GGA-PBEsol predicts that the potassium lithium telluride KLiTe [P4/nmm, no. 129] (at 1 GPa) has a softest optical mode frequency at q = 0 (negative if unstable) of 69.32 1/cm, a mean κ_lat (T = 300 K) of 3.053 W/mK, a lattice contribution to the thermal conductivity normal to the c axis at 300 K of 3.678 W/mK, a κL along the c axis at 300 K of 1.801 W/mK and an average κL at 300 K (isotopically pure) of 3.205 W/mK.
GGA-PBEsol predicts that the tantalum niobium carbide TaNbC2 [P-3m1, no. 164] has a formation energy of -0.28 eV per atom.
GGA-PBEsol predicts that Sn3SiO8 [Immm] has a formation energy of -1.95 eV per atom.
TPSS predicts that the scandium gallium aluminum nitride Sc2GaAlN4 [R3m, no. 160] has an average volume per atom of 10.3 Å³ per atom.